DFT-r2SCAN predicts that barium hexafluorostannate [Fm-3m] (remark: has imaginary modes) has an electronic part of the relative permittivity (εel) of 1.79, a lattice contribution to the static dielectric constant of 2.72, an optical index n of 1.34, a linear birefringence of 0.000, a reflectance R (hν < Eg) of 0.021 and a clamped-ion polarisability of 9.44 Å³ per formula unit. r2SCAN + spin-orbit coupling gives electrons in Li2P2S6 [C2/m] a 300 K Seebeck coefficient when doped to 1e+18 carriers per cubic centimeter of -568 μV K⁻¹, a 300 K Seebeck coefficient when doped to 1e+19 carriers per cubic centimeter of -370 μV K⁻¹, a 300 K Seebeck coefficient when doped to 1e+20 carriers per cubic centimeter of -182 μV K⁻¹ and a 300 K Seebeck coefficient when doped to 1e+21 carriers per cubic centimeter of -60 μV K⁻¹.